sigma-5 (310)[001] symmetric tilt grain boundary in fcc Rh with Mg impurity, one impurity atom per 0.91 nm² by r2SCAN (remark: this method missed its lab check) => E$_{seg}$ at the most favorable segregation site, relative to a substitutional site in bulk Rh (negative if bound) -0.48 eV